Calculated properties

Formula & Space group & Case & Theory & Result & experiment \\
\hline
Sm$_2$GeO$_5$ & Pnma & - & HSE06 & lattice thermal conductivity in its best direction at 300 K by the Boltzmann equation in HSE06 7.24 W/(m K) & - \\
nitrogen oxide trifluoride & R3m & (02$\bar{2}$1) facet & r2SCAN+rVV10 & surface energy 0.07 J/m2 & - \\
antifluorite diberyllium boride & - & - & r2SCAN & bulk modulus 148 GPa & bulk modulus = 126 GPa (ceramic, ultrasonic velocity) \\
Ti3O3F6·H2O & Cmm2 & - & r2SCANh & electronic permittivity 2.83; lowest optical vibration at Γ -230 cm⁻¹; highest vibration at Γ, with the longitudinal shift 3924 cm⁻¹ & - \\
La$_4$Ti$_2$W$_7$O$_{27}$ & P321 & wavelength: 633, thickness: 10 & r2SCAN, from the optical spectrum & plasma energy of the free electrons 2.94 eV & - \\
Mg$_4$Pt$_2$H & I$\bar{4}$2m & - & PBEsol & bulk modulus 88 GPa & - \\
Y2Ti2O7 & P-1 & - & r2SCAN & density 4.85 g/cm³; energy above competing phases -24 meV/atom; cohesive energy 7.07 eV/atom & Y2Ti2O7 (Fd-3m): density = 5030 kg/m³, or 5.03 g/cm³ \\
Ag$_2$Zr(PO$_4$)$_2$ & P$\bar{3}$ & (11$\bar{2}$1) facet & r2SCAN+rVV10 & surface energy 0.68 J/m2 & - \\